DFT results

rhombohedral SrAl2TiO6 (space group R-3) by vdW-DF-C09 → theoretical band gap 3.34 eV
černýite (copper cadmium tin sulfide), uniaxially strained by +3.6% along [100] by DFT (LDA) → theoretical band gap 0.00 eV [measured: unstrained Cu2CdSnS4 (tetragonal, I-42m): band gap = 1.38 eV]